First-principles data

- β-Si3N4(0001) with 6.0 NH2 and 6.0 NH per nm², band of the C-C stretch of CH3 bonded to C (mixed with the wag of CH2 bonded to C and Si; one mode per cell) at the reacting site after the step N-H* + Si(nPr)(OMe)3 → N-Si(nPr)(OMe)2* + MeOH, 1.5 nm² cell: rev-vdW-DF2 (remark: the product may have lower forms) d_avg of the bonds involved in the stretching mode 1.529 angstrom
- gaseous GeMe3(NHMe), name: trimethyl(methylamino)germane: binary-encounter-Bethe (BEB) theory on Hartree-Fock orbitals with an ωB97M-V threshold (remark: this method missed its lab check) peak electron-impact TICS 17.5 Å²
- H-passivated GaN(0001) (2×2) surface with N adatoms, reaction SiH2Cl2(g) + H* → SiH2Cl* + HCl(g) (exchange with a surface group; the molecule's Cl atom bonds to the surface group's H atom, and the rest of the molecule stays on the surface) at a surface N adatom, 1.05 nm² supercell: ωB97M-V//r2SCAN+rVV10 (remark: not checked against measurements; a higher saddle may lie on the way; the saddle covers only a later part of the step; the saddle covers only part of the step; the saddle may be that of another motion) reverse barrier height with respect to the products in their adsorbed state -0.05 eV
- free-standing (112) slab of tetragonal (P42/nmc) HfO2 with 8 cation layers, NH3 adsorbed on both surfaces at 1 per 36 Å² each, indexed to lattice parameters 3.6, 3.6 and 5.2 Å: r2SCAN+rVV10 (remark: not checked against measurements; it may have no barrier to the lower form; sensitive to the arrangement of H; only metastable) mean bond distance of NH2 attached to 1 cation on the side with the lower vacuum level 2.03 angstrom, average Bader charge of NH2 bonded to 1 cation on the surface with the lower vacuum level -0.57 e, mean d(M–O_3c) on the lower-E_vac face 2.08 angstrom, average net charge from Bader partitioning for oxygen bonded to 3 cations at the surface with the lower vacuum energy level -1.31 e, mean bond distance of OH attached to 1 cation on the side with the lower vacuum level 1.96 angstrom, average Bader charge of OH bonded to 1 cation on the surface with the lower vacuum level -0.65 e
- amorphous ternary oxide containing indium and zinc in a mole ratio of 1 to 1, In atom (bonded to 6 O; 3.49 Å from the defect) at an O vacancy holding one H (charge +1; as H on metal; the missing O was bonded to 1 In and 3 Zn; nearest metals In at 1.8 Å, Zn at 2.1 Å, Zn at 2.3 Å, Zn at 3.1 Å and Zn at 3.3 Å): r²SCAN (remark: such values missed their lab check, which had only other elements; a learned potential made the glass; includes a lasting rearrangement of the glass) ¹¹⁵In NQCC (C_Q) 162 MHz, EFG tensor asymmetry 0.22
- amorphous phase of Y2Si2O7, one triplet O2 molecule, at one cell's bottleneck, in a ring of 2 Y, 3 Si and 5 O atoms, centred 1.28 Å from the nearest atom of the undisturbed glass, closest contact O to O 2.30 Å: r2SCAN on r2SCAN+rVV10 geometries (remark: not checked against measurements; a learned potential made the glass; bonds of the glass change; the search can miss sites where the gas takes an electron or reacts; the gas is partly an ion, which semilocal DFT favours; a lower path may be missing) E_a for permeation (highest transition state on the easiest route through the glass vs. the free gas) 3.20 eV, energy barrier for diffusion along the easiest path through the glass (highest point minus lowest-energy site) 2.69 eV
- a Ga vacancy near the interface of pseudomorphic Al0.25Ga0.75N on GaN(0001), 3.5 Å into the Al0.25Ga0.75N from interface 2, the N face, (000-1), of GaN against Al0.25Ga0.75N, at a site bonded to 4 N: HISS (remark: one site in one model; a metastable level in HSE06; the defect moves or rebonds away from this site; includes a wider rearrangement of the stack; a broken-symmetry spin state; the same calculation in HSE06 missed its lab check) defect transition level (+2/+1) above E_V of GaN 0.21 eV
- inward migration of F at the PtSi(011) surface with Si termination, axes b < a < c, the most weakly bound atom of an adsorbed layer of 10.1 F atoms/nm² (8 per cell), with the others left on the surface, from its most stable site on the surface to that up to 2.37 Å deep: BEEF-vdW + harmonic transition-state theory on rescaled rev-vdW-DF2 geometries and vibrations (remark: not checked against measurements; the layer reconstructs the surface, and other reconstructions may be lower; metastable, as a structure with a displaced host atom lies lower; the saddle leads to a state with a displaced host atom; the saddle leads to a state with another adatom moved) decimal logarithm of the rate constant k in reciprocal seconds at 200 °C -19.5, decimal logarithm of the rate constant k in reciprocal seconds at 300 °C -13.8, decimal logarithm of the rate constant k in reciprocal seconds at 400 °C -9.8